CrKS2 [P-3m1], (10-10) face, 6.2 Å thick film by DFT (PBEsol) -> magnetic moment 0.75 Bohr magnetons per atom